First-principles data

| Compound | Space group | Case | Functional | Remark | Result |
|---|---|---|---|---|---|
| ordered In₀.₁₂₅Al₀.₈₇₅N | Cm, #8 | iron at an interstitial site (Feᵢ), an ordered alloy, with chemical potentials relative to the elements of -0.05 eV for Fe | r2SCAN with HSE06 band edges | a lower state may be missing; an unsure finite-size correction; not checked against measurements | formation energy (charge +4, Fermi level at VBM) 0.20 eV; formation energy (charge +3, Fermi level at VBM) -0.41 eV |
| alpha-Al2O3 | R-3c | Pd on Al's site, with the pure elements as reservoirs | HSE06 hybrid DFT | a hybrid suits this metal reservoir poorly; not checked against measurements | formation energy (charge -3, Fermi level at VBM) 24.33 eV |
| wurtzite indium(III) nitride | - | antimony-on-indium substitution (Sb_In), with chemical potentials relative to the elements of -0.5 eV for Sb and 0 eV for In | r2SCAN with HSE06 band edges | an unsure finite-size correction; not checked against measurements | formation energy (charge +2, Fermi level at VBM) -1.12 eV; defect formation enthalpy with the Fermi energy at midgap -0.44 eV |
| In4AsP3 | P-43m | interstitial W, an ordered alloy, in the growth that favours it most, with chemical potentials relative to the elements of -0.17 eV for W | r2SCAN+rVV10 with HSE06 band edges | a lower state may be missing; the defect may not keep this charge in a larger cell; an unsure finite-size correction; not checked against measurements | formation energy (charge +5, Fermi level at VBM) 3.48 eV |
| B-Ta2O5 | C2/c | F on O's site, on the 8f site with 2 Ta neighbours at a mean 1.92 Å, in the growth that favours it most, with chemical potentials relative to the elements of -4.48 eV for F and -4.29 eV for O | r2SCAN with HSE06 band edges | not checked against measurements | formation energy (charge +1, Fermi level at VBM) -3.71 eV; defect formation enthalpy with the Fermi energy at midgap -1.34 eV |
| alpha-beryllia | - | gallium-on-beryllium substitution (Ga_Be), in the growth that favours it most, with chemical potentials relative to the elements of -0.17 eV for Ga and -2.59 eV for Be | r2SCAN with HSE06 band edges | an unsure finite-size correction; not checked against measurements | formation energy (charge -3, Fermi level at VBM) 29.03 eV; formation energy (charge -4, Fermi level at VBM) 38.99 eV; formation energy (charge -5, Fermi level at VBM) 48.95 eV |
| rhombohedral molybdenum disulphide | - | magnesium-on-molybdenum substitution (Mg_Mo), in the growth that favours it most, with chemical potentials relative to the elements of -3.38 eV for Mg and -2.94 eV for Mo | r2SCAN+rVV10 with HSE06 band edges | not converged with the cell's size; not checked against measurements | formation energy (charge +1, Fermi level at VBM) 4.15 eV |
| CaF2 | Fm-3m | interstitial H, in the growth that favours it most, with chemical potentials relative to the elements of -0.71 eV for H | r2SCAN with HSE06 band edges | not checked against measurements | formation energy (charge +1, Fermi level at VBM) -2.87 eV; formation energy (charge 0, Fermi level at VBM) 3.12 eV; formation energy (charge -1, Fermi level at VBM) 8.87 eV; defect formation enthalpy with the Fermi energy at midgap 1.85 eV |
| zinc-blende gallium antimonide | - | magnesium at an interstitial site (Mgᵢ), in the growth that favours it most, with chemical potentials relative to the elements of -0.54 eV for Mg | r2SCAN+rVV10 with HSE06 band edges | an unsure finite-size correction; a lower state may be missing; not checked against measurements | formation energy (charge +2, Fermi level at VBM) 0.76 eV; defect formation enthalpy with the Fermi energy at midgap 1.64 eV |
| α-gallium(III) oxide | - | titanium-on-gallium substitution (Ti_Ga), in the growth that favours it most, with chemical potentials relative to the elements of -3.44 eV for Ti and -0.17 eV for Ga | r2SCAN with HSE06 band edges | not checked against measurements | formation energy (charge +1, Fermi level at VBM) -3.21 eV; defect formation enthalpy with the Fermi energy at midgap -0.89 eV |
| 2H-tungsten diselenide | - | hafnium-on-tungsten substitution (Hf_W), with the pure elements as reservoirs | HSE06 hybrid DFT | a lower state may be missing; a hybrid suits this metal reservoir poorly; not checked against measurements | formation energy (charge 0, Fermi level at VBM) -0.92 eV |
| PZT 50/50 | R3m, #160 | nitrogen-on-oxygen substitution (N_O), on the 9b site with 1 Zr + 1 Ti + 1 Pb neighbours at a mean 2.19 Å, with the pure elements as reservoirs | HSE06 hybrid DFT | an unsure finite-size correction; not checked against measurements | formation energy (charge +5, Fermi level at VBM) -1.47 eV |
| HfZrO4 | Cmmm | C on Zr's site, in the growth that favours it most, with chemical potentials relative to the elements of -1.89 eV for C and -9.04 eV for Zr | r2SCAN with HSE06 band edges + a polaron self-interaction correction | the host itself is unstable; the chemical potentials are unsure; not checked against measurements | formation energy (charge +1, Fermi level at VBM) 1.60 eV |
| zircon (ZrSiO₄) | - | iridium-on-zirconium substitution (Ir_Zr), with the pure elements as reservoirs | HSE06 hybrid DFT | a hybrid suits this metal reservoir poorly; not checked against measurements | formation energy (charge -2, Fermi level at VBM) 19.81 eV; formation energy (charge -3, Fermi level at VBM) 25.05 eV |
| bixbyite Dy2O3 | - | C-for-Dy substitution, 24d Wyckoff site, 6 O neighbors at an average of 2.28 Å, most favourable growth conditions, Δμ_C = 0 eV and Δμ_Dy = -5.59 eV relative to the elemental phases | r2SCAN with HSE06 band edges | the guest's 4f shell is frozen; not checked against measurements | formation energy (charge +1, Fermi level at VBM) 0.45 eV; formation energy (charge 0, Fermi level at VBM) 4.85 eV; formation energy (charge -1, Fermi level at VBM) 7.55 eV; formation energy (charge -2, Fermi level at VBM) 12.57 eV; formation energy (charge -3, Fermi level at VBM) 17.64 eV; defect formation enthalpy with the Fermi energy at midgap 3.18 eV |
| α-silicon nitride | - | selenium-on-nitrogen substitution (Se_N), on the 6c site with 3 Si neighbours at a mean 1.73 Å, in the growth that favours it most, with chemical potentials relative to the elements of -0.77 eV for Se and -2.23 eV for N | r2SCAN with HSE06 band edges | not converged with the cell's size; an unsure finite-size correction; not checked against measurements | formation energy (charge -3, Fermi level at VBM) 19.66 eV; formation energy (charge -4, Fermi level at VBM) 25.94 eV; formation energy (charge -5, Fermi level at VBM) 32.61 eV |